Computed values

LDA+U run on vanadium oxydifluoride (VOF2) (Imm2), magnetic moments in a 90° spiral finished: net magnetization = 0.0 Bohr magnetons per atom
r2SCAN run on Hf4Mn2Fe3Co3 (C2/m) finished: net magnetization = 1.1 Bohr magnetons per atom
HSE06 run on ZnSc2SnO6 (R3), in the ZnIn2SnO6 lattice finished: mean distance to the closest neighbouring atom = 2.051 Å, average Sc-site bond length (6 nearest neighbors) = 2.151 Å
PET-MAD-S 1.6 (machine-learned potential) run on Pt6Ga8Si (R-3) finished: elastic constant C44 = 49.98 GPa, Hill-averaged Poisson ratio = 0.363, longitudinal sound speed in the polycrystalline material = 4.089 km/s, polycrystalline transverse sound velocity = 1.896 km/s, ΘD (elastic) = 251.0 K